1. EtOH adsorbed on bare β-Si3N4(0001), coverage 0.67 per nm², intact: RPBE-D3//r2SCAN+rVV10 (remark: not checked against measurements; the surface is metastable, as it has a lower form; at best metastable, as a reacted form is lower in r2SCAN+rVV10) adsorbate binding energy Eb (more negative = stronger binding) -0.34 eV
2. CF2 on H-terminated Si0.5Ge0.5(100)-(2×1), with one H per dimer atom, intact molecule, surface coverage 0.82 nm^-2: HSE06-D3//r2SCAN+rVV10 (remark: not checked against measurements; one random arrangement of the alloy; at best metastable, as a reacted form is lower in r2SCAN+rVV10) adsorbate binding energy Eb (more negative = stronger binding) -0.18 eV